Computed values

- Mg2MoO5 (Cmcm), at 15 GPa: BEEF-vdW onset of strong absorption (10 per μm) 2.976 eV, reflectance at 589 nm 20.30 %, refractive index at 589 nm 2.640, extinction coefficient at 589 nm 0.007, refractive index at 193 nm 1.369, extinction coefficient at 193 nm 0.547
- Al4 As1 N2 P1 (#25): HSE06+D3(BJ) onset of strong absorption (10 per μm) 2.262 eV, reflectance at 589 nm 25.27 %, refractive index at 589 nm 2.994, extinction coefficient at 589 nm 0.275, refractive index at 193 nm 2.337, extinction coefficient at 193 nm 1.490
- ordered Sc0.125Al0.75Ga0.125N (#156): rSCAN onset of strong absorption (10 per μm) 4.372 eV, reflectance at 589 nm 14.43 %, refractive index at 589 nm 2.225, extinction coefficient at 589 nm 0.000, refractive index at 193 nm 2.725, extinction coefficient at 193 nm 0.724
- B3 Ca5 F1 O9 (#8): LAK onset of strong absorption (10 per μm) 6.896 eV, reflectance at 589 nm 6.520 %, refractive index at 589 nm 1.686, extinction coefficient at 589 nm 0.000, refractive index at 193 nm 2.044, extinction coefficient at 193 nm 0.091
- O2 Pb1 S2 Sr1 Zn2 (#156), +1.2% uniaxial strain along [11-20]: r2SCAN+rVV10 onset of strong absorption (10 per μm) 3.380 eV, reflectance at 589 nm 19.41 %, refractive index at 589 nm 2.575, extinction coefficient at 589 nm 0.000, refractive index at 193 nm 2.287, extinction coefficient at 193 nm 1.359
- Cd1 Ge1 Rb2 Se4 (#82): MS-B86bl onset of strong absorption (10 per μm) 2.619 eV, reflectance at 589 nm 20.58 %, refractive index at 589 nm 2.659, extinction coefficient at 589 nm 0.058, refractive index at 193 nm 1.813, extinction coefficient at 193 nm 1.583
- ordered MgSn0.5Si0.5As2 (#82), +1% biaxial strain in the (100) plane: r2SCAN onset of strong absorption (10 per μm) 2.143 eV, reflectance at 589 nm 36.84 %, refractive index at 589 nm 4.049, extinction coefficient at 589 nm 0.387, refractive index at 193 nm 1.505, extinction coefficient at 193 nm 2.332
- ordered SnCdS1.5Se0.5 (#25): r2SCAN onset of strong absorption (10 per μm) 1.825 eV, reflectance at 589 nm 33.67 %, refractive index at 589 nm 3.363, extinction coefficient at 589 nm 1.116, refractive index at 193 nm 1.454, extinction coefficient at 193 nm 1.999
- Bi4 Co3 Ir1 Ti4 (#215): r2SCAN onset of strong absorption (10 per μm) 1.659 eV, reflectance at 589 nm 61.17 %, extinction coefficient at 589 nm 3.713, refractive index at 193 nm 1.592, extinction coefficient at 193 nm 2.207
- strontium dioxide (#62), -1.6% biaxial strain in the (001) plane: PBEsol onset of strong absorption (10 per μm) 5.634 eV, reflectance at 589 nm 8.018 %, refractive index at 589 nm 1.790, extinction coefficient at 589 nm 0.000, refractive index at 193 nm 2.085, extinction coefficient at 193 nm 0.228
- K1 Sb1 Sr1 (#129): HSE06 onset of strong absorption (10 per μm) 2.396 eV, reflectance at 589 nm 25.47 %, refractive index at 589 nm 3.029, extinction coefficient at 589 nm 0.155, refractive index at 193 nm 0.745, extinction coefficient at 193 nm 1.352
- Ag1 Ga1 O1 S1 (#7), P1 order with 50% unlike pairs: PBEsol onset of strong absorption (10 per μm) 2.370 eV, reflectance at 589 nm 23.80 %, refractive index at 589 nm 2.876, refractive index at 193 nm 2.179, extinction coefficient at 193 nm 1.444
- zirconium orthogermanate (#12): evGW0@r2SCAN onset of strong absorption (10 per μm) 7.111 eV, reflectance at 589 nm 8.694 %, refractive index at 589 nm 1.836, extinction coefficient at 589 nm 0.000, refractive index at 193 nm 2.194, extinction coefficient at 193 nm 0.000
- ordered Mg0.5Zn0.5GaAlO4 (#44), -0.5% biaxial strain in the (001) plane: PBE0 onset of strong absorption (10 per μm) 6.909 eV, reflectance at 589 nm 6.961 %, refractive index at 589 nm 1.717, extinction coefficient at 589 nm 0.000, refractive index at 193 nm 1.993, extinction coefficient at 193 nm 0.082
- tellurium(VI) oxide (#114): SOGGA11 onset of strong absorption (10 per μm) 1.979 eV, reflectance at 589 nm 20.06 %, refractive index at 589 nm 2.500, extinction coefficient at 589 nm 0.509, refractive index at 193 nm 2.164, extinction coefficient at 193 nm 0.668
- In1 La1 S3 (#36): rev-vdW-DF2 onset of strong absorption (10 per μm) 2.735 eV, reflectance at 589 nm 25.32 %, refractive index at 589 nm 3.013, extinction coefficient at 589 nm 0.183, refractive index at 193 nm 1.952, extinction coefficient at 193 nm 1.741
- F6 Ge1 Li1 Rb1 (#149), +1% biaxial strain in the (11-20) plane: PBEsol onset of strong absorption (10 per μm) 7.001 eV, reflectance at 589 nm 3.085 %, refractive index at 589 nm 1.426, extinction coefficient at 589 nm 0.000, refractive index at 193 nm 1.616, extinction coefficient at 193 nm 0.007
- ordered Mg2Zn0.5Hg0.5As2 (#156), -1.5% uniaxial strain along [0001]: TASK onset of strong absorption (10 per μm) 2.271 eV, reflectance at 589 nm 33.01 %, refractive index at 589 nm 3.681, extinction coefficient at 589 nm 0.260, refractive index at 193 nm 1.744, extinction coefficient at 193 nm 2.627
- LuAlB2O6 (R-3), +2.4% biaxial strain in the (0001) plane, other dimensions held: r2SCAN onset of strong absorption (10 per μm) 6.779 eV, reflectance at 589 nm 8.156 %, refractive index at 589 nm 1.800, extinction coefficient at 589 nm 0.000, refractive index at 193 nm 2.236, extinction coefficient at 193 nm 0.035
- tin(II) oxide (#29): HSE06 onset of strong absorption (10 per μm) 3.319 eV, reflectance at 589 nm 20.68 %, refractive index at 589 nm 2.668, extinction coefficient at 589 nm 0.000, refractive index at 193 nm 1.588, extinction coefficient at 193 nm 1.398 [lab value: SnO (P4/nmm): refractive index 2.78 (at 589 nm)]
- SnPbMg2Se2Te2 (P3m1): HSE06 onset of strong absorption (10 per μm) 2.654 eV, reflectance at 589 nm 27.16 %, refractive index at 589 nm 3.174, extinction coefficient at 589 nm 0.097, refractive index at 193 nm 1.532, extinction coefficient at 193 nm 1.643
- Al2 Cl2 S1 Se1 (#6), -2.4% uniaxial strain along [010]: MN12-SX onset of strong absorption (10 per μm) 5.620 eV, reflectance at 589 nm 11.25 %, refractive index at 589 nm 2.009, extinction coefficient at 589 nm 0.000, refractive index at 193 nm 3.067, extinction coefficient at 193 nm 0.609
- kesterite CdCu2GeSe4 (#82), on the lattice of MgCu2GeSe4: r2SCAN onset of strong absorption (10 per μm) 1.223 eV, reflectance at 589 nm 24.29 %, refractive index at 589 nm 2.616, extinction coefficient at 589 nm 0.864, refractive index at 193 nm 2.152, extinction coefficient at 193 nm 1.883
- rhombohedral perovskite lanthanum aluminium oxide: TASK onset of strong absorption (10 per μm) 5.918 eV, reflectance at 589 nm 10.74 %, refractive index at 589 nm 1.975, extinction coefficient at 589 nm 0.000, refractive index at 193 nm 2.547, extinction coefficient at 193 nm 0.416 [lab value: refractive index 2 (single crystal, at 611 nm)]
- Sc4In3N7 (I4/mmm): r2SCAN onset of strong absorption (10 per μm) 2.963 eV, reflectance at 589 nm 27.98 %, refractive index at 589 nm 3.225, extinction coefficient at 589 nm 0.246, refractive index at 193 nm 2.352, extinction coefficient at 193 nm 1.567
- Fr2 H4 Ni1 (#139), at 4.5 GPa: PBEsol onset of strong absorption (10 per μm) 2.558 eV, reflectance at 589 nm 16.67 %, refractive index at 589 nm 2.330, extinction coefficient at 589 nm 0.309, refractive index at 193 nm 2.135, extinction coefficient at 193 nm 0.901
- ordered Hg0.125Mg0.875S0.75Se0.25 (#156): PBEsol onset of strong absorption (10 per μm) 3.426 eV, reflectance at 589 nm 17.02 %, refractive index at 589 nm 2.399, extinction coefficient at 589 nm 0.109, refractive index at 193 nm 2.203, extinction coefficient at 193 nm 1.488
- B3 N4 Sc1 (#215), P-42m order: B3PW91 onset of strong absorption (10 per μm) 5.322 eV, reflectance at 589 nm 16.21 %, refractive index at 589 nm 2.348, extinction coefficient at 589 nm 0.000, refractive index at 193 nm 3.350
- scrutinyite-type tin(IV) oxide, +1.2% uniaxial strain along [001]: LAK onset of strong absorption (10 per μm) 4.477 eV, reflectance at 589 nm 10.77 %, refractive index at 589 nm 1.977, extinction coefficient at 589 nm 0.000, refractive index at 193 nm 2.170, extinction coefficient at 193 nm 0.449 [lab value: unstrained SnO2 (rutile, P42/mnm): refractive index 2.006]
- C3 Si2 (#12): r2SCAN onset of strong absorption (10 per μm) 2.763 eV, reflectance at 589 nm 30.40 %, refractive index at 589 nm 3.456, extinction coefficient at 589 nm 0.070, refractive index at 193 nm 3.170, extinction coefficient at 193 nm 2.018
- silver tetracyanoborate (#215): r2SCAN onset of strong absorption (10 per μm) 4.571 eV, reflectance at 589 nm 6.596 %, refractive index at 589 nm 1.691, extinction coefficient at 589 nm 0.000, refractive index at 193 nm 1.591, extinction coefficient at 193 nm 0.006
- MgAl2GeO6 (P-3m1): r2SCAN+D3(BJ) onset of strong absorption (10 per μm) 5.234 eV, reflectance at 589 nm 8.351 %, refractive index at 589 nm 1.813, extinction coefficient at 589 nm 0.016, refractive index at 193 nm 1.944, extinction coefficient at 193 nm 0.277